the reaction CHCHCHCHC(C)O* + O* → CCHCHCHC(C)O* + OH* on Ir(211) by harmonic transition-state theory on r2SCAN+rVV10//rev-vdW-DF2 (remark: the same calculation in rev-vdW-DF2 missed its lab check on barriers; a much lower path may exist) -> log10 of the forward rate coefficient in s⁻¹ per surface site at 200 °C, for unit coverages of the reactants -8.7, log10 of the forward rate coefficient in s⁻¹ per surface site at 300 °C, for unit coverages of the reactants -4.9, log10 of the forward rate coefficient in s⁻¹ per surface site at 400 °C, for unit coverages of the reactants -2.3, log10 of the reverse reaction rate per site in s⁻¹ at unit coverages and 300 °C -3.0
reaction Ru(CH3CH)Cp(CO)2* → RuCp(CO)2* + CH3CH* on Ru(0001) by harmonic transition-state theory on optB88-vdW//rev-vdW-DF2 (remark: the same calculation in rev-vdW-DF2 missed its lab check on barriers; the barrier may be too low, as DFT didn't follow the whole path) -> log₁₀ of the forward rate constant kf (s⁻¹) at 200 °C 12.4, log₁₀ of the forward rate constant kf (s⁻¹) at 300 °C 12.5, log₁₀ of the forward rate constant kf (s⁻¹) at 400 °C 12.6, log10 of the reverse reaction rate per site in s⁻¹ at unit coverages and 300 °C 2.9
TaBr₂* → TaBr* + Br* on the Al-terminated Al₃Ta(110) surface by harmonic transition-state theory on r2SCAN+rVV10//rev-vdW-DF2 (remark: the same calculation in rev-vdW-DF2 missed its lab check on barriers) -> log₁₀ of the forward rate constant kf (s⁻¹) at 200 °C 4.5, log₁₀ of the forward rate constant kf (s⁻¹) at 300 °C 5.9, log₁₀ of the forward rate constant kf (s⁻¹) at 400 °C 6.8, log10 of the reverse reaction rate per site in s⁻¹ at unit coverages and 300 °C 9.5
the reaction SiH2Br2* → SiHBr2* + H* on Si-terminated C54-TiSi2(111) by harmonic transition-state theory on r2SCAN+rVV10//rev-vdW-DF2 (remark: the same calculation in rev-vdW-DF2 missed its lab check on barriers; no saddle, as the path falls straight to the products) -> log₁₀ of the forward rate constant kf (s⁻¹) at 200 °C 12.1, log₁₀ of the forward rate constant kf (s⁻¹) at 300 °C 12.2, log₁₀ of the forward rate constant kf (s⁻¹) at 400 °C 12.2, log10 of the reverse reaction rate per site in s⁻¹ at unit coverages and 300 °C 7.8, log10 of the reactive sticking coefficient at 300 °C -0.1
RhH(PF₃)₂* → Rh(PF₃)₂* + H* step on the Si-terminated RhSi(011) slab (MnP prototype, axes b < a < c) by harmonic transition-state theory on r2SCAN+rVV10//rev-vdW-DF2 (remark: the same calculation in rev-vdW-DF2 missed its lab check on barriers) -> log₁₀ of the forward rate constant kf (s⁻¹) at 200 °C 8.6, log₁₀ of the forward rate constant kf (s⁻¹) at 300 °C 9.5, log₁₀ of the forward rate constant kf (s⁻¹) at 400 °C 10.1, log10 of the reverse reaction rate per site in s⁻¹ at unit coverages and 300 °C 8.7
the reaction MoOF2* → MoF2* + O* on Mo(321) by harmonic transition-state theory on RPBE//rev-vdW-DF2 -> log₁₀ of the forward rate constant kf (s⁻¹) at 200 °C 8.3, log₁₀ of the forward rate constant kf (s⁻¹) at 300 °C 9.1, log₁₀ of the forward rate constant kf (s⁻¹) at 400 °C 9.7, log10 of the reverse reaction rate per site in s⁻¹ at unit coverages and 300 °C 6.6
Si* + Nb(CH₃)₃Cl₂* → SiCl* + Nb(CH₃)₃Cl* on Si-terminated NbSi₂(101̄2) by harmonic transition-state theory on RPBE//rev-vdW-DF2 (remark: the saddle has no imaginary mode on a rigid slab) -> log10 of the forward rate coefficient in s⁻¹ per surface site at 200 °C, for unit coverages of the reactants 6.4, log10 of the forward rate coefficient in s⁻¹ per surface site at 300 °C, for unit coverages of the reactants 7.5, log10 of the forward rate coefficient in s⁻¹ per surface site at 400 °C, for unit coverages of the reactants 8.2, log10 of the reverse reaction rate per site in s⁻¹ at unit coverages and 300 °C -2.5
the reaction HCl* → Cl* + H* on Co/Si-terminated CoSi(100) precovered with 8.5 Cl per nm², 1.17 nm² cell by harmonic transition-state theory on optB88-vdW//rev-vdW-DF2 (remark: the same calculation in rev-vdW-DF2 missed its lab check on clean surfaces' barriers; the surface itself rearranges) -> log₁₀ of the forward rate constant kf (s⁻¹) at 200 °C 2.4, log₁₀ of the forward rate constant kf (s⁻¹) at 300 °C 3.9, log₁₀ of the forward rate constant kf (s⁻¹) at 400 °C 5.0, log10(reaction probability per collision from the gas) at 300 °C, site blocking by the layer ignored -8.0
SiHI₂* → SiHI* + I* on the Si-terminated TaSi₂(101̄2) surface by harmonic transition-state theory on r2SCAN+rVV10//rev-vdW-DF2 (remark: the same calculation in rev-vdW-DF2 missed its lab check on barriers; no saddle, as the path falls straight to the products) -> log₁₀ of the forward rate constant kf (s⁻¹) at 200 °C 11.3, log₁₀ of the forward rate constant kf (s⁻¹) at 300 °C 11.4, log₁₀ of the forward rate constant kf (s⁻¹) at 400 °C 11.5
dissociation of adsorbed MoNCl₄ into adsorbed MoNCl₃ and Cl on Mo/N-terminated β-Mo₂N(001) by harmonic transition-state theory on optB88-vdW//rev-vdW-DF2 (remark: the same calculation in rev-vdW-DF2 missed its lab check on barriers) -> log₁₀ of the forward rate constant kf (s⁻¹) at 200 °C 5.2, log₁₀ of the forward rate constant kf (s⁻¹) at 300 °C 6.4, log₁₀ of the forward rate constant kf (s⁻¹) at 400 °C 7.3, log10 of the reverse reaction rate per site in s⁻¹ at unit coverages and 300 °C -2.9
surface reaction SiIN(C(CH₃)(NCH₃))(CH₃)(ads) → Me-amd(ads) + SiI(ads) on NiSi(111) (Ni/Si termination), Me-amd: N,N'-dimethylacetamidinate by harmonic transition-state theory on r2SCAN+rVV10//rev-vdW-DF2 (remark: the same calculation in rev-vdW-DF2 missed its lab check on barriers; the surface itself rearranges; a lower path, on which other bonds change too, may exist) -> log₁₀ of the forward rate constant kf (s⁻¹) at 200 °C 7.4, log₁₀ of the forward rate constant kf (s⁻¹) at 300 °C 8.2, log₁₀ of the forward rate constant kf (s⁻¹) at 400 °C 8.8, log10 of the reverse reaction rate per site in s⁻¹ at unit coverages and 300 °C -0.3
Ru–ring bond cleavage on Al-terminated RuAl(100) (Ru(cyclo[CH₂CHCHCHCHCH])* → Ru* + cyclo[CH₂CHCHCHCHCH]*) by harmonic transition-state theory on optB88-vdW//rev-vdW-DF2 (remark: the same calculation in rev-vdW-DF2 missed its lab check on barriers; DFT didn't follow the whole path) -> log₁₀ of the forward rate constant kf (s⁻¹) at 200 °C -9.8, log₁₀ of the forward rate constant kf (s⁻¹) at 300 °C -6.2, log₁₀ of the forward rate constant kf (s⁻¹) at 400 °C -3.6, log10 of the reverse reaction rate per site in s⁻¹ at unit coverages and 300 °C -0.4